Calculated properties

crystal; case; theory; remark; adsorption energy relative to that on the clean surface (positive = destabilized) [eV]
NO adsorbed on the (0001) surface of ruthenium precovered with 1.3 dmbd per nm²; 1.59 nm² cell, dmbd: 2,3-dimethylbutadiene; rev-vdW-DF2; "this method missed its lab check on clean surfaces; the clean surface's cell may differ in width"; -0.13
CH₃CH₂I on EtCp-precovered Rh(111) (1.9 EtCp/nm²); 1.57 nm² cell; RPBE//rev-vdW-DF2; "the same calculation in rev-vdW-DF2 missed its lab check on clean surfaces; the clean surface's cell may differ in width"; 0.20
HCHO* on CH₂CHCH₂-precovered Ir(111), 2.9 CH₂CHCH₂ nm⁻²; 1.03 nm² cell; r2SCAN+rVV10//rev-vdW-DF2; "the same calculation in rev-vdW-DF2 missed its lab check on clean surfaces; an adsorbed state may be short-lived"; 0.03